Relaxed structures from a DFT study of interstitial H at the Al core of the 30° Shockley partial in AlSb (F-43m)

They can include metastable forms and reference structures, such as a clean host or a free molecule. Learned potentials proposed many of the starting structures, and made any amorphous part.

The defect in the dipole's cell (Al288HSb288, charge -3), relaxed in r2SCAN:
577
Lattice="23.3494 -21.4254 1.0394 22.1577 21.4254 -0.9375 0 0 17.4789" pbc="T T T"
Sb 13.607 10.242 -0.405
Al 16.146 11.133 -0.26
Al 31.296 11.159 -0.324
Sb 18.728 6.681 -0.215
Sb 26.314 6.67 -0.18
Al 21.256 7.564 -0.177
Al 28.829 7.559 -0.239
Sb 21.229 10.24 -0.187
Sb 28.794 10.232 -0.237
Al 23.754 11.129 -0.18
Sb 16.17 13.816 -0.231
Al 26.28 14.703 -0.168
Al 26.391 3.996 -0.126
Sb 23.759 13.805 -0.137
Al 18.71 14.7 -0.148
Sb 18.772 17.377 -0.054
Sb 26.316 17.377 -0.081
Al 16.518 0.435 0.028
Al 21.312 18.278 -0.022
Sb 14.046 -0.47 0.058
Al 14.107 -3.145 0.272
Al 11.682 -6.811 0.503
Al 34.441 -6.672 0.548
Sb 11.669 -4.184 0.507
Sb 34.507 -3.993 0.525
Sb 9.138 -7.614 0.655
Al 6.671 -3.123 0.8
Al 37.045 -3.117 0.991
Sb 6.759 -0.44 1.012
Al 4.291 0.464 1.061
Sb 44.863 -0.465 1.184
Al 42.371 0.444 1.241
Sb 4.609 3.134 1.33
Sb 37.192 -0.431 1.373
Al 7.186 3.99 1.415
Sb 7.239 6.678 1.501
Al 37.575 4.083 1.623
Sb 37.618 6.744 1.661
Al 9.791 7.54 1.691
Sb 12.429 3.054 1.815
Sb 35.07 3.251 1.803
Al 32.584 7.631 1.806
Sb 32.566 10.288 1.836
Al 12.348 11.148 1.768
Al 14.954 3.986 1.941
Sb 14.908 6.669 1.861
Sb 30.096 6.676 1.936
Sb 17.425 10.244 1.938
Al 30.164 3.997 1.991
Sb 22.527 6.673 2.015
Al 17.441 7.564 1.957
Al 25.048 7.559 2.005
Sb 25.013 10.233 2
Al 19.958 11.131 1.997
Al 27.532 11.123 1.957
Sb 19.972 13.808 2.039
Sb 27.524 13.791 2
Sb 32.748 -0.47 2.107
Sb 20.079 3.114 2.058
Sb 27.657 3.102 2.062
Al 22.599 3.998 2.073
Al 22.502 14.7 2.059
Al 25.081 18.284 2.128
Sb 10.367 -0.654 2.176
Sb 17.749 -0.453 2.249
Sb 25.313 -0.46 2.21
Al 12.753 0.407 2.221
Al 20.247 0.443 2.217
Al 27.827 0.426 2.161
Sb 22.554 17.376 2.154
Sb 20.392 -18.299 2.401
Al 22.913 -17.393 2.367
Sb 22.989 -14.715 2.445
Al 22.992 -6.687 2.442
Sb 22.937 -4.013 2.364
Al 17.868 -3.125 2.383
Al 25.463 -3.133 2.361
Al 17.971 -13.803 2.507
Al 25.519 -13.824 2.457
Sb 17.977 -11.132 2.531
Sb 25.546 -11.146 2.482
Al 28.08 -10.26 2.531
Al 20.494 -10.246 2.482
Sb 20.472 -7.574 2.46
Sb 28.073 -7.582 2.494
Al 15.419 -6.697 2.533
Sb 15.368 -4.027 2.463
Sb 30.547 -4.015 2.46
Al 30.611 -6.69 2.573
Al 33.072 -3.096 2.551
Al 35.059 0.707 2.614
Sb 33.163 -11.187 2.683
Al 12.938 -10.286 2.666
Sb 12.926 -7.633 2.692
Al 10.399 -3.23 2.671
Sb 35.725 -7.587 2.76
Al 7.878 -6.736 2.86
Sb 7.888 -4.081 2.941
Al 38.269 -6.712 3
Sb 38.346 -4.037 3.145
Al 40.896 -3.151 3.2
Sb 3.06 -0.457 3.239
Al 8.182 0.421 3.178
Al 0.573 0.453 3.304
Sb 41.138 -0.477 3.414
Al 38.639 0.388 3.507
Sb 8.488 3.078 3.599
Sb 38.796 3.093 3.753
Al 11.071 3.903 3.933
Sb 11.071 6.611 3.907
Al 36.363 7.619 3.863
Al 33.868 4.177 3.997
Sb 33.826 6.819 3.994
Al 13.608 7.538 4.026
Sb 13.616 10.232 3.977
Al 31.307 11.152 4.043
Al 28.833 7.569 4.126
Sb 28.797 10.24 4.13
Al 16.152 11.13 4.119
Sb 16.263 3.103 4.163
Sb 31.426 3.101 4.167
Al 18.788 4 4.225
Al 26.388 3.995 4.239
Sb 18.724 6.677 4.158
Sb 26.319 6.671 4.187
Al 21.253 7.562 4.194
Sb 21.228 10.238 4.184
Al 23.754 11.129 4.19
Sb 16.174 13.812 4.161
Sb 23.762 13.805 4.233
Al 18.713 14.697 4.234
Al 26.285 14.702 4.201
Al 31.524 0.401 4.313
Sb 23.876 3.107 4.267
Sb 18.776 17.373 4.349
Sb 26.328 17.378 4.288
Sb 21.535 -0.452 4.403
Sb 29.023 -0.466 4.4
Al 16.453 0.434 4.412
Al 24.04 0.435 4.383
Al 21.311 18.278 4.362
Sb 24.159 -18.292 4.545
Al 21.653 -3.125 4.534
Sb 13.956 -0.472 4.468
Al 19.138 -17.403 4.602
Al 26.701 -17.393 4.56
Sb 26.78 -14.713 4.643
Al 21.73 -13.825 4.637
Sb 24.259 -7.581 4.637
Al 19.204 -6.687 4.644
Sb 19.144 -4.017 4.568
Sb 26.727 -4.025 4.58
Al 14.098 -3.141 4.647
Al 29.255 -3.131 4.616
Sb 19.211 -14.722 4.675
Al 29.325 -13.834 4.715
Sb 21.749 -11.147 4.664
Sb 29.359 -11.148 4.729
Al 24.275 -10.257 4.663
Al 16.716 -10.247 4.725
Sb 16.692 -7.579 4.708
Al 26.789 -6.699 4.664
Sb 14.209 -11.152 4.828
Al 31.902 -10.259 4.846
Sb 31.914 -7.564 4.787
Sb 34.483 -3.918 4.786
Al 11.652 -6.722 4.875
Al 34.451 -6.624 4.895
Sb 11.615 -4.06 4.881
Sb 9.137 -7.612 5.024
Al 6.695 -3.142 5.166
Al 35.108 0.714 5.23
Al 37.062 -3.11 5.312
Sb 6.861 -0.462 5.334
Al 4.372 0.454 5.409
Sb 44.816 -0.462 5.576
Sb 37.42 -0.476 5.723
Al 42.317 0.444 5.651
Sb 4.624 3.128 5.694
Al 7.195 3.992 5.773
Sb 7.244 6.679 5.865
Al 37.602 4.078 5.955
Sb 37.626 6.74 6.022
Sb 35.111 3.235 6.127
Al 9.796 7.537 6.061
Al 12.343 11.165 6.13
Sb 12.408 3.049 6.186
Sb 14.906 6.653 6.235
Al 32.578 7.638 6.205
Sb 32.565 10.294 6.219
Al 14.945 3.969 6.316
Al 30.149 4.006 6.333
Sb 30.088 6.684 6.305
Al 17.437 7.559 6.33
Sb 17.425 10.24 6.316
Al 27.532 11.12 6.328
Sb 20.084 3.114 6.428
Sb 27.645 3.107 6.432
Al 22.604 3.997 6.445
Sb 22.53 6.672 6.384
Al 25.051 7.557 6.373
Sb 25.014 10.231 6.37
Al 19.959 11.126 6.369
Sb 19.977 13.801 6.414
Sb 27.522 13.789 6.373
Al 22.505 14.699 6.429
Sb 32.954 -0.4 6.463
Sb 22.56 17.374 6.528
Al 25.087 18.285 6.496
Sb 17.768 -0.455 6.59
Sb 25.276 -0.463 6.597
Al 12.643 0.402 6.633
Al 20.263 0.442 6.572
Al 27.776 0.433 6.571
Al 22.904 -17.394 6.74
Sb 22.915 -4.018 6.736
Al 17.875 -3.126 6.747
Al 25.432 -3.134 6.738
Sb 20.379 -18.299 6.775
Sb 22.985 -14.716 6.816
Al 25.516 -13.821 6.828
Sb 20.466 -7.576 6.832
Al 22.985 -6.691 6.814
Sb 15.375 -4.03 6.826
Sb 30.584 -3.991 6.836
Al 17.975 -13.802 6.873
Sb 17.976 -11.132 6.902
Sb 25.546 -11.142 6.852
Al 28.083 -10.256 6.903
Al 20.492 -10.247 6.853
Sb 28.08 -7.575 6.865
Al 15.423 -6.699 6.897
Al 30.617 -6.675 6.944
Al 33.123 -3.052 6.885
Al 12.937 -10.285 7.019
Sb 12.927 -7.632 7.023
Sb 33.165 -11.189 7.055
Sb 35.711 -7.563 7.118
Al 10.39 -3.235 7.131
Al 7.875 -6.739 7.231
Sb 7.878 -4.085 7.328
Al 38.256 -6.696 7.382
Sb 38.289 -4.017 7.53
Al 40.852 -3.142 7.579
Sb 10.418 -0.645 7.569
Sb 3.093 -0.456 7.574
Al 8.047 0.444 7.583
Al 0.606 0.453 7.646
Sb 41.044 -0.46 7.829
Al 38.539 0.471 7.969
Sb 8.464 3.09 7.973
Sb 38.78 3.149 8.136
Al 36.363 7.614 8.225
Al 11.061 3.895 8.31
Al 33.863 4.064 8.339
Sb 11.066 6.605 8.28
Sb 13.614 10.23 8.333
Sb 33.849 6.735 8.351
Al 13.604 7.537 8.39
Al 31.295 11.161 8.412
Sb 16.272 3.101 8.533
Sb 31.389 3.132 8.526
Sb 18.729 6.679 8.528
Al 28.827 7.56 8.501
Sb 28.793 10.232 8.502
Al 16.145 11.143 8.489
Sb 16.163 13.828 8.54
Al 31.609 0.467 8.611
Sb 23.877 3.105 8.642
Al 18.792 4.002 8.593
Al 26.391 3.995 8.618
Sb 26.313 6.669 8.561
Al 21.257 7.563 8.564
Sb 21.23 10.238 8.556
Al 23.755 11.129 8.561
Sb 23.759 13.804 8.606
Al 18.705 14.702 8.597
Al 26.281 14.702 8.573
Sb 29.097 -0.453 8.737
Sb 18.757 17.376 8.715
Sb 26.318 17.376 8.661
Al 21.3 18.277 8.726
Sb 14.046 -0.471 8.798
Sb 21.511 -0.454 8.784
Al 16.52 0.433 8.769
Al 24.017 0.432 8.772
Sb 24.166 -18.292 8.909
Al 26.708 -17.394 8.923
Sb 19.138 -4.015 8.944
Sb 26.717 -4.02 8.939
Al 21.651 -3.126 8.916
Al 19.139 -17.395 8.98
Sb 19.209 -14.715 9.047
Sb 26.782 -14.715 9.009
Al 21.729 -13.822 9.009
Sb 21.751 -11.145 9.034
Al 24.275 -10.255 9.033
Sb 24.26 -7.58 9.006
Al 19.197 -6.687 9.016
Al 26.789 -6.695 9.034
Al 14.108 -3.145 9.012
Al 29.239 -3.125 8.973
Al 29.328 -13.84 9.083
Sb 29.358 -11.153 9.099
Al 16.709 -10.25 9.095
Sb 16.684 -7.581 9.08
Sb 34.471 -3.913 9.132
Sb 14.197 -11.148 9.195
Al 31.899 -10.26 9.215
Sb 31.908 -7.565 9.156
Al 11.682 -6.811 9.242
Sb 11.67 -4.183 9.246
Al 34.441 -6.618 9.265
Sb 9.138 -7.612 9.393
Al 6.672 -3.123 9.541
Al 37.035 -3.091 9.753
Sb 6.759 -0.44 9.752
Al 4.291 0.464 9.802
Sb 44.867 -0.467 9.921
Al 42.377 0.441 9.986
Sb 37.193 -0.406 10.111
Sb 4.608 3.133 10.07
Al 7.185 3.989 10.155
Sb 7.238 6.676 10.242
Al 37.575 4.089 10.353
Sb 37.619 6.748 10.395
Al 9.79 7.539 10.43
Sb 35.068 3.268 10.536
Al 32.582 7.636 10.538
Al 12.346 11.154 10.488
Sb 12.429 3.054 10.555
Sb 14.908 6.668 10.602
Sb 32.566 10.292 10.571
Al 14.954 3.985 10.681
Al 30.164 4 10.741
Sb 30.095 6.679 10.677
Al 17.44 7.565 10.697
Al 25.049 7.559 10.747
Sb 17.425 10.245 10.681
Sb 25.015 10.232 10.741
Al 19.957 11.134 10.738
Al 27.533 11.122 10.697
Sb 27.525 13.791 10.74
Sb 32.753 -0.46 10.842
Sb 20.08 3.113 10.799
Sb 27.659 3.101 10.806
Al 22.6 3.997 10.815
Sb 22.529 6.672 10.756
Sb 19.969 13.81 10.783
Al 22.499 14.701 10.8
Sb 10.367 -0.654 10.917
Al 27.828 0.425 10.926
Sb 22.551 17.376 10.897
Al 25.079 18.285 10.869
Sb 17.75 -0.453 10.99
Sb 25.314 -0.461 10.956
Al 12.753 0.406 10.961
Al 20.248 0.442 10.96
Sb 20.392 -18.3 11.14
Al 22.912 -17.394 11.106
Sb 22.938 -4.013 11.111
Al 17.87 -3.125 11.125
Al 25.465 -3.132 11.127
Sb 22.988 -14.717 11.183
Al 17.972 -13.799 11.245
Al 25.517 -13.826 11.196
Sb 25.541 -11.149 11.221
Al 20.495 -10.245 11.222
Sb 20.473 -7.572 11.2
Sb 28.061 -7.589 11.237
Al 22.993 -6.686 11.186
Sb 15.37 -4.026 11.203
Sb 30.493 -4.022 11.2
Al 33.002 -3.109 11.181
Sb 17.977 -11.13 11.27
Al 28.074 -10.265 11.27
Al 15.42 -6.696 11.272
Al 30.595 -6.697 11.313
Sb 33.162 -11.188 11.426
Al 12.939 -10.286 11.404
Sb 12.927 -7.632 11.43
Al 10.4 -3.231 11.411
Al 35.062 0.731 11.361
Sb 35.726 -7.585 11.464
Al 7.879 -6.736 11.599
Al 38.244 -6.618 11.745
Sb 7.89 -4.081 11.681
Al 40.787 -3.167 11.937
Al 8.182 0.421 11.918
Sb 38.198 -3.953 12.023
Sb 3.058 -0.457 11.98
Al 0.569 0.452 12.045
Sb 41.147 -0.492 12.148
Al 38.67 0.418 12.223
Sb 8.488 3.078 12.339
Sb 38.805 3.119 12.484
Sb 11.07 6.612 12.646
Al 36.366 7.623 12.6
Al 11.071 3.904 12.672
Al 33.864 4.201 12.727
Sb 33.824 6.838 12.728
Sb 13.61 10.242 12.707
Al 13.605 7.547 12.762
Al 31.309 11.151 12.782
Sb 16.262 3.104 12.904
Sb 31.435 3.097 12.908
Sb 18.725 6.676 12.896
Sb 26.321 6.671 12.928
Al 21.253 7.562 12.933
Al 28.835 7.569 12.868
Sb 21.229 10.238 12.923
Sb 28.799 10.241 12.871
Al 16.144 11.147 12.852
Al 23.754 11.129 12.93
Sb 16.158 13.83 12.882
Al 26.285 14.702 12.94
Sb 23.878 3.106 13.009
Al 18.788 3.999 12.965
Al 26.391 3.996 12.984
Sb 23.762 13.805 12.972
Al 18.698 14.708 12.972
Sb 26.329 17.378 13.026
Sb 21.537 -0.452 13.145
Sb 29.041 -0.484 13.147
Al 24.044 0.434 13.13
Al 31.54 0.392 13.057
Sb 18.751 17.385 13.066
Al 21.291 18.28 13.094
Sb 13.955 -0.472 13.208
Al 16.452 0.435 13.152
Sb 24.155 -18.294 13.285
Al 19.145 -17.39 13.338
Al 26.697 -17.396 13.3
Sb 19.147 -4.015 13.311
Sb 26.761 -4.017 13.331
Sb 34.372 -4.039 13.317
Al 21.657 -3.124 13.282
Sb 19.217 -14.71 13.413
Sb 26.774 -14.718 13.383
Al 21.734 -13.818 13.376
Sb 21.754 -11.141 13.404
Al 24.278 -10.251 13.404
Sb 16.694 -7.576 13.448
Sb 24.264 -7.576 13.379
Al 19.206 -6.685 13.384
Al 26.794 -6.69 13.415
Al 29.314 -3.151 13.445
Al 14.098 -3.142 13.387
Al 29.318 -13.842 13.455
Sb 29.345 -11.16 13.469
Al 16.718 -10.243 13.464
Sb 31.871 -7.587 13.534
Sb 14.212 -11.148 13.566
Al 31.882 -10.272 13.585
Al 11.653 -6.723 13.615
Al 34.406 -6.69 13.59
Sb 11.615 -4.061 13.621
Sb 9.139 -7.613 13.763
Al 6.696 -3.142 13.905
Al 35.135 0.802 13.972
Sb 6.86 -0.462 14.074
Al 4.371 0.453 14.149
Al 36.674 -2.951 14.337
Sb 44.809 -0.461 14.317
Sb 37.447 -0.389 14.434
Al 42.308 0.445 14.386
Sb 4.623 3.128 14.434
Al 7.194 3.991 14.513
Sb 7.243 6.678 14.604
Al 37.62 4.102 14.694
Sb 37.638 6.759 14.762
Al 9.795 7.538 14.8
Sb 12.408 3.051 14.926
Sb 35.12 3.306 14.863
Al 32.58 7.638 14.948
Al 12.338 11.174 14.863
Sb 14.902 6.661 14.973
Sb 30.092 6.681 15.046
Sb 17.423 10.241 15.044
Sb 32.566 10.294 14.96
Al 14.943 3.975 15.055
Al 30.157 4.003 15.074
Sb 22.53 6.673 15.123
Al 17.435 7.561 15.065
Al 25.051 7.558 15.113
Sb 25.014 10.231 15.109
Al 19.957 11.128 15.105
Al 27.533 11.12 15.068
Sb 19.975 13.804 15.145
Sb 27.523 13.789 15.112
Sb 33.014 -0.364 15.186
Sb 20.084 3.114 15.167
Sb 27.651 3.104 15.172
Al 22.603 3.998 15.184
Al 22.503 14.7 15.165
Al 25.085 18.286 15.231
Sb 17.768 -0.455 15.329
Sb 25.289 -0.465 15.339
Al 20.262 0.443 15.311
Al 27.793 0.429 15.31
Sb 22.558 17.375 15.255
Al 12.643 0.403 15.372
Sb 20.375 -18.296 15.513
Al 22.901 -17.392 15.479
Sb 22.93 -4.014 15.48
Al 17.873 -3.126 15.487
Al 25.455 -3.138 15.485
Sb 22.987 -14.712 15.555
Al 17.985 -13.788 15.612
Al 25.517 -13.814 15.568
Sb 17.982 -11.121 15.642
Sb 25.554 -11.134 15.592
Al 20.498 -10.24 15.593
Al 28.09 -10.237 15.642
Sb 20.472 -7.57 15.573
Sb 28.106 -7.555 15.607
Al 15.424 -6.699 15.637
Al 22.991 -6.686 15.555
Sb 15.375 -4.03 15.566
Sb 30.821 -3.9 15.582
Al 33.75 -2.916 15.612
H 35.493 -2.447 15.586
Al 30.628 -6.572 15.682
Sb 33.162 -11.189 15.793
Al 12.939 -10.286 15.76
Sb 12.928 -7.633 15.763
Sb 35.697 -7.555 15.842
Al 10.39 -3.235 15.87
Al 7.877 -6.741 15.971
Al 38.243 -6.678 16.102
Sb 7.879 -4.086 16.067
Sb 38.279 -4.002 16.248
Al 40.836 -3.132 16.3
Sb 10.418 -0.645 16.305
Sb 3.089 -0.455 16.314
Al 8.047 0.445 16.322
Al 0.601 0.453 16.385
Sb 41.033 -0.452 16.568
Al 38.529 0.49 16.707
Sb 8.465 3.09 16.713
Sb 38.78 3.162 16.884
Sb 11.066 6.606 17.019
Al 36.366 7.613 16.967
Al 11.061 3.897 17.05
Al 33.864 4.069 17.087
Sb 33.851 6.738 17.098
Al 13.601 7.545 17.13
Al 31.625 0.445 17.331
Sb 16.271 3.103 17.271
Sb 31.397 3.117 17.264
Al 18.791 4.004 17.331
Sb 23.877 3.106 17.38
Sb 21.512 -0.453 17.522
Sb 29.112 -0.471 17.47
Al 24.019 0.432 17.505
Sb 24.164 -18.292 17.647
Al 29.32 -3.154 17.644
Al 19.14 -17.39 17.72
Al 26.706 -17.393 17.662
Sb 26.781 -14.714 17.748
Al 21.732 -13.819 17.749
Sb 24.268 -7.575 17.746
Sb 19.138 -4.014 17.682
Sb 26.764 -4.012 17.68
Al 21.65 -3.125 17.651
Sb 19.212 -14.71 17.786
Al 29.327 -13.84 17.822
Sb 29.357 -11.154 17.837
Sb 21.755 -11.141 17.774
Al 24.28 -10.25 17.772
Al 16.71 -10.249 17.836
Sb 16.685 -7.58 17.821
Al 19.198 -6.686 17.755
Al 26.798 -6.686 17.767
Sb 14.198 -11.148 17.936
Sb 31.897 -7.565 17.884
Al 31.894 -10.256 17.95
